With DD-PBE0 on HSE06 geometries, we obtain for Sn incorporated on the Zn sublattice next to a Zn vacancy defect in wurtzite zinc oxide (charge +2, spin 1, about Cs symmetry, nucleus: Zn with 4 O at 1.94 to 2.02 Å, 2.02 Å from the atom with the most spin, mean of 2 alike) a zinc-67 nuclear quadrupole coupling constant (NQCC) of 18.5 MHz and a spin density integrated over the atom's Voronoi cell of 0.008 electrons.